Computed values

Within r2SCAN+rVV10//rev-vdW-DF2, cyclo[CH2CH2CH2CH2CH2] adsorbed on N-terminated ε-TaN(10-11) (remark: the same calculation in rev-vdW-DF2 missed its lab check) is found to have an adsorption energy (negative if bound) of -0.92 eV and a formation energy (against CH4(g) and H2(g)) of 3.00 eV. Within r2SCAN, a Ga atom (neighbours O at 1.80, 1.82 and 1.86 Å; nearest metal Ga at 2.83 Å; 1.83 Å from the defect) at an O vacancy (charge +1; the missing O was bonded to 3 Ga; nearest metals Ga at 1.8 Å, Ga at 1.8 Å, Ga at 2.4 Å, Ga at 3.3 Å and Zn at 3.4 Å) in amorphous In-Ga-Zn-O (In:Ga:Zn = 1:2:1) (remark: a learned potential made the glass; this form is never the stable one in HSE06) is found to have a net s spin on the atom (in its PAW sphere) of 0.027 electrons, a net p spin on the atom (in its PAW sphere) of 0.056 electrons and a net d spin on the atom (in its PAW sphere) of 0.017 electrons. (dimethylamino)trimethylsilane adsorbed on amorphous WO₃ with 4.1 OH/nm² (model of the native oxide on W) (supercell area of 1.46 nm²) was studied in transition-state theory on r2SCAN+rVV10 (remark: not checked against measurements; one patch of a glass that a learned potential made), where its Arrhenius activation energy of molecular desorption (250 °C) equals 0.74 eV, its log10 of the prefactor of molecular desorption in s⁻¹ (250 °C) equals 19.6, its log10 of the rate constant of molecular desorption in s⁻¹ (150 °C) equals 10.7 and its log10 of the rate constant of molecular desorption in s⁻¹ (250 °C) equals 12.4. An O atom (neighbours Ga at 1.87 Å (which has 3 O), Ga at 1.94 Å (4 O), In at 2.04 Å (4 O); 2.58 Å from the defect) at an O vacancy (charge +1; the missing O was bonded to 1 In and 2 Ga; nearest metals Ga at 1.8 Å, Ga at 1.9 Å, In at 2.3 Å, In at 3.5 Å and Ga at 3.6 Å) in a-InGaO (In:Ga = 1:1) was studied in LAK on r2SCAN geometries (remark: a learned potential made the glass; this form is never the stable one in HSE06), where its net s spin on the atom (in its PAW sphere) equals 0.007 electrons and its net p spin on the atom (in its PAW sphere) equals 0.063 electrons. the reaction AlCpCl* → Al(Cp)* + Cl* on Al-terminated RuAl(100) was studied in optB88-vdW//rev-vdW-DF2 (remark: the same calculation in rev-vdW-DF2 missed its lab check; the top lies below the separated reactants or products), where its activation barrier from the adsorbed reactant equals 0.29 eV. zinc blende GaN with Mg on 8.33% of the cation sites and Nb on 4.17% of the cation sites (stress-free, one quasi-random Ga42Mg4Nb2N48 cell) was studied in HSE06 on r2SCAN+rVV10 geometries (remark: not checked against measurements), where its energy relative to the wurtzite phase equals 60.6 meV per formula unit. Within harmonic transition-state theory on r2SCAN+rVV10//rev-vdW-DF2, conversion of the ring species cyclo[CH₂CH₂CH₂CHCH]* to cyclo[CH₂CH₂CHCHCH]* with release of H* onto Ru(10-15) (remark: the same calculation in rev-vdW-DF2 missed its lab check on barriers) is found to have a log10 of the forward rate constant in s⁻¹ (200 °C) of 12.3, a log10 of the forward rate constant in s⁻¹ (300 °C) of 12.5, a log10 of the forward rate constant in s⁻¹ (400 °C) of 12.6, a log10 of the backward rate constant in s⁻¹ (300 °C, per site at unit coverages) of 6.8 and a log10 of the reaction probability per collision from the gas (300 °C) of 0.0. NO* dissociation to N* and O* on the Co/Si-terminated CoSi(100) surface was studied in harmonic transition-state theory on RPBE//rev-vdW-DF2, where its log10 of the forward rate constant in s⁻¹ (200 °C) equals -0.8, its log10 of the forward rate constant in s⁻¹ (300 °C) equals 1.4, its log10 of the forward rate constant in s⁻¹ (400 °C) equals 2.9 and its log10 of the backward rate constant in s⁻¹ (300 °C, per site at unit coverages) equals -5.5. The In_{Hf}–v_{O} center in monoclinic hafnium dioxide (space group No. 14) (charge +2, spin 1/2, on the O site with 3 Hf at a mean 2.08 Å, about C1 symmetry, nucleus: In with 6 O at 2.09 to 2.22 Å, part of the defect, 2.2 Å from the atom with the most spin) was studied in PBEsol on HSE06 geometries, where its net spin on the atom (in its Voronoi cell) equals -0.003 electrons. Within ωB97M-V//r2SCAN+rVV10, the reaction Hf(hfac)4* → Hf vacancy + Hf(hfac)4(g) at a top Hf atom (originally bonded to 6 F) on HfOF₂ in the amorphous phase (cell area 1.39 nm²) (remark: not checked against measurements; a state may be metastable; crowded by its periodic images; one site of one small amorphous model) is found to have a desorption energy of the etch product of 2.31 eV. Within PBEsol + a wind-force scattering model, the jump of one solute Mg atom into a neighboring Au vacancy in Au (space group Fm-3m) (2.92 Å jump with fractional vector 0, 0.5, 0.5) (remark: the same calculation in r2SCAN missed its lab check; the calculated sign isn't robust) is found to have an electron-wind coefficient K, the wind's effective charge times the resistivity (negative if pushed along the electron flow) (current along the jump) of 0.000 μΩ cm. An O atom (bonded to 2 Ga and 1 Zn; to 2 Ga and 2 Zn without the defect; 3.00 Å from the defect) at an O vacancy holding one H (charge -1; as H on metal; the missing O was bonded to 1 Ga and 3 Zn; nearest metals Zn at 1.5 Å, Zn at 1.6 Å, Zn at 1.8 Å, Zn at 2.0 Å and Zn at 3.3 Å) in a-GaZnO (Ga:Zn = 1:2) was studied in r2SCAN (remark: not checked against measurements; a learned potential made the glass; metals trap two of the electrons, and in HSE06 such forms are almost never as stable as charge +1; without the cell's charged background, about 0.2 eV higher per unit of positive charge; with the core hole its sign may differ), where its initial-state O 1s binding-energy shift (relative to its element's mean in the defect-free film) equals 0.25 eV and its initial-state O 1s binding-energy shift (relative to the same atom without the defect) equals -0.39 eV. Within r2SCAN, the As_{Si}–Sn_{Si} center in alpha-quartz silicon dioxide (space group No. 154) (defect charge of +1) is found to have a Bader charge of O (one atom 3.1 Å from the defect's centre, the lower in value of 2 sorts there) of -1.62 e, a Bader charge of O (one atom 3.1 Å from the defect's centre, the higher in value of 2 sorts there) of -1.41 e, a Bader charge of Si (one atom 3.5 Å from the defect's centre) of 3.23 e, a Bader charge of Si (one atom 3.6 Å from the defect's centre) of 3.22 e, a Bader charge of Si (one atom 3.9 Å from the defect's centre) of 3.23 e and a Bader charge of Si (one atom 4.0 Å from the defect's centre) of 3.22 e. Within ωB97X-D3(BJ), the homogeneous gas reaction in which SnCl₂ and BH₃ swap ligands to yield SnHCl and BH₂Cl is found to have a Sn-Cl distance (reacting bond in the first reactant) of 2.35 Å, a Sn-Cl Mayer bond order (reacting bond in the first reactant) of 1.01, a Hirshfeld charge on the Sn in the first reactant of 0.49 e, a B-H distance (reacting bond in the second reactant) of 1.20 Å, a B-H Mayer bond order (reacting bond in the second reactant) of 0.98 and a Hirshfeld charge on the B in the second reactant of 0.18 e. Cr on La's site in hexagonal La2O3 (space group P-3m1) (in its lowest form at each charge) was studied in HSE06 (remark: the supercell may bias an open shell's anisotropy; not checked against measurements), where its slope of the formation energy with tensile biaxial strain in the (001) plane (charge -1, Fermi level at the valence band top) equals -65 meV/%, its slope of the formation energy with tensile strain under uniaxial stress along [100] (charge -1, Fermi level at the valence band top, minimum over orientations) equals -59 meV/% and its slope of the formation energy with tensile strain under uniaxial stress along [100] (charge -1, Fermi level at the valence band top, maximum over orientations) equals 13 meV/%. Within r2SCAN on r2SCAN+rVV10 geometries, Nb-substituted 2H-MoS₂ (P63/mmc, 12.5% of the Mo sublattice, 2.3×10²¹ dopants/cm³) (bulk layered material, ordered neutral dopants, lattice constants fixed at pristine r2SCAN+rVV10 values, SOC neglected) (remark: not checked against measurements) is found to have a dopant scattering potential for holes (rms matrix element times cell volume, between states 1.14 Å⁻¹ apart and 0.90 eV from the band edge) of 67 eV Å³. Within rev-vdW-DF2, the band of the antisymmetric N-H stretch of hydrogen-bonded NH2 bonded to Si (one mode per cell) at the reacting site after the step Mo(CO)6 → Mo(CO)5* + CO on β-Si₃N₄(0001) with 6.0 NH₂/nm² and 6.0 NH/nm² (simulation cell of 1.5 nm²) (remark: such values missed their lab check in r2SCAN+rVV10; the product may have lower forms) is found to have a harmonic wavenumber of 3500 cm-1. Cl in place of one Zr atom 1.1 Å below the Si-terminated ZrSi2(021) surface (axes c < a < b, Cl relaxes off the site) was studied in r2SCAN+rVV10 on rescaled rev-vdW-DF2 geometries (remark: the same calculation in rev-vdW-DF2 missed its lab check on pure metals; metastable, as the impurity lies over 1 eV lower away from the site), where its substitution energy (Cl taken from gaseous HCl minus ½ H2, Zr returned to solid Zr) equals 6.10 eV and its segregation energy (from the like site 4.6 Å deep, negative if this site is favored) equals 0.34 eV. Within PBEsol on r2SCAN geometries, Ag substituting for N in Ta2N (ditantalum nitride) (space group P-31m) (lowest of the nonequivalent sites, elemental-reference or zero-vacancy-energy bounds for the rich limits, equilibrium with other compounds disregarded) (remark: not checked against measurements) is found to have a solution energy (Ta-rich, Ag from bulk Ag) of 6.51 eV and a solution energy (N-rich, Ag from bulk Ag) of 9.68 eV. Within r2SCAN, an In atom (bonded to 6 O; 2.61 Å from the defect) at an O vacancy (charge 0; the missing O was bonded to 2 In and 2 Zn; nearest metals Zn at 1.6 Å, Zn at 1.7 Å, In at 1.9 Å, In at 2.6 Å and Ga at 3.4 Å) in amorphous In-Ga-Zn-O (In:Ga:Zn = 2:1:2) (remark: not checked against measurements; a learned potential made the glass; with the core hole its sign may differ) is found to have an initial-state In 1s binding-energy shift (relative to its element's mean in the defect-free film) of 0.20 eV and an initial-state In 1s binding-energy shift (relative to the same atom without the defect) of 0.20 eV. A Si atom (bonded to 4 Si at 2.36 to 2.37 Å; 7.3 Å into the Si0.75Ge0.25 from the Si0.75Ge0.25/SiO2 interface at the channel's lower face) in a stack of HfO₂ with an interfacial layer of SiO₂ on Si₀.₇₅Ge₀.₂₅(001) strained to match silicon was studied in PBEsol ΔSCF on HSE06 geometries (remark: atoms' shifts narrowly missed their lab check; one small model of the interface; the alloy is an ordered stand-in; the frozen core made Si's shifts 12% too large in test molecules), where its core-level Si 2p binding-energy shift (relative to the mean line inside the Si0.75Ge0.25) equals 0.03 eV, its initial-state part of the Si 2p shift (relative to the mean line inside the Si0.75Ge0.25) equals 0.01 eV and its final-state (screening) part of the Si 2p shift (relative to the mean line inside the Si0.75Ge0.25) equals 0.02 eV. Within HSE06+D3(BJ)//r2SCAN+rVV10, an isolated Ti adatom on the bare AlN(10-10) surface (remark: the same calculation in r2SCAN+rVV10 missed its lab check on metal adatoms; the adatom is metastable, as it's lower once it enters or rearranges the surface) is found to have an adsorption energy from the free atom (negative if bound) of -3.547 eV. W diffusing by the vacancy mechanism in niobium(IV) carbide (NbC) (space group No. 225) (substitutional on the Nb site, paired with V_Nb) was studied in optB86b-vdW on r2SCAN geometries (remark: the same calculation in r2SCAN missed its lab check), where its activation energy of diffusion at a fixed vacancy concentration equals 4.63 eV. A Zn atom (bonded to 4 O; 3.19 Å from the defect) at interstitial H (charge -1; as a hydroxyl; nearest metals In at 2.5 Å, Zn at 2.5 Å, In at 2.8 Å, Ga at 2.9 Å and In at 3.0 Å) in low-density amorphous InGaZnO₄ (4.75 g/cm³) was studied in r2SCAN (remark: such values missed their lab check; a learned potential made the glass; metals trap two of the electrons, and in HSE06 such forms are almost never as stable as charge +1; the sign means little, as η is near 1), where its quadrupole coupling C_Q of ⁶⁷Zn equals 17.8 MHz and its field-gradient asymmetry η equals 0.99. Within harmonic transition-state theory on r2SCAN+rVV10//rev-vdW-DF2, the reaction CH3CH2O* → CH3CHO* + H* on Co(0001) (remark: the same calculation in rev-vdW-DF2 missed its lab check on barriers) is found to have a log10 of the forward rate constant in s⁻¹ (200 °C) of 5.4, a log10 of the forward rate constant in s⁻¹ (300 °C) of 6.8, a log10 of the forward rate constant in s⁻¹ (400 °C) of 7.7 and a log10 of the backward rate constant in s⁻¹ (300 °C, per site at unit coverages) of 8.8. Within PBEsol, Pca2₁ Hf₀.₅Zr₀.₅O₂ with 6.25% Si on the cation sites (zero stress, single Hf₁₅Zr₁₅Si₂O₆₄ SQS, homogeneous polarization switching via Pbcm, O ions crossing the cation planes) (remark: the same calculation in r2SCAN+rVV10 missed its lab check; real films switch at far lower fields) is found to have an intrinsic coercive field from the path's steepest slope (forward) of 19.1 MV/cm and an intrinsic coercive field from the path's steepest slope (backward) of 19.2 MV/cm. The reaction Si-C + H2O → Si-OH + H-C of one molecule with one Si-C bond in SiBCN (amorphous, 8 at% H, model formula Si₂₈B₂₄N₅₄C₈H₁₀) (unreacted host alone, ahead of attack on Si (linked to 2 N, 2 C) with C leaving (linked to 2 B, 2 Si, at 81°/104°/132° to the bond), for one representative linkage of 1.81 Å) was studied in r2SCAN+rVV10 (remark: the glass is a bond-switching model), where its Bader charge of the attacked Si equals 2.94 e and its Bader charge of the leaving C equals -2.72 e. the gas-phase dissociation Al(acac)⁺ → Al⁺ + acac (acac: acetylacetonato) was studied in ωB97M-V//ωB97X-D3(BJ) (remark: not checked against measurements), where its dissociation energy at 0 K equals 3.98 eV. Within RPBE//r2SCAN+rVV10, the reaction OH(surface) + HF(g) → F(surface) + H2O(g) on 4H-SiC(0001) with 12.2 F atoms/nm² in place of OH in an initial monolayer of one OH per surface Si (cell area 0.98 nm²) (remark: r2SCAN+rVV10 missed its lab check on metals; a rebuilt layer, which a real surface needn't reach; on the hexagonally stacked one of this polytype's two terraces; the starting surface has a lower form) is found to have a mean reaction energy (from zero up to this coverage) of -0.35 eV and a mean reaction energy (from 9.2 per nm² up to this coverage) of -0.31 eV. Within HSE06 on r2SCAN geometries, an O atom (bonded to 4 In; 3.11 Å from the defect) at an O vacancy holding one H (charge +1; as H on metal; the missing O was bonded to 4 In; nearest metals In at 2.0 Å, In at 2.3 Å, In at 2.6 Å, In at 2.7 Å and Ga at 3.4 Å) in amorphous In-Ga-Zn-O (In:Ga:Zn = 10:1:1) (remark: such values missed their lab check; a learned potential made the glass) is found to have a quadrupole coupling C_Q of ¹⁷O of 3.62 MHz. aqueous-phase Si–N bond breaking by H₃PO₄ in silicon nitride modeled by the Si(NH₂)F₂-N(SiH₃)₂ cluster (3 additional explicit water molecules, 1 M etchant, associative pathway, not the lowest path found) was studied in r2SCAN-D4/SMD//B3LYP-D4 (remark: this method missed its lab check; ωB97M-V's Si-N barriers are far below those from measured etch rates), where its Gibbs energy barrier at 25 °C (largest rise from the reactants or any minimum reached first) equals 47.4 kJ/mol. Within ωB97M-V//PBE0-D3(BJ), the gas-phase reaction NiCl2(AsH3) → NiCl2 + AsH3 (remark: this method missed its lab check) is found to have a bond dissociation enthalpy at 298 K of 59.2 kJ/mol, a Gibbs energy of reaction at 298 K and 1 bar of 28 kJ/mol, a Gibbs energy of reaction at 500 K and 1 bar of 5 kJ/mol and a Gibbs energy of reaction at 700 K and 1 bar of -18 kJ/mol.